DFT results

Crystal, Method, Result
Pm-3m Sc3InN(100) on Fm-3m CaS(100), r²SCAN+rVV10, closest atomic contact across the interface 2.82 angstrom; potential step due to the interface dipole 1.30 eV
niobium arsenide (101)/CaPtO₃ (001), r²SCAN+rVV10, closest atomic contact across the interface 1.85 angstrom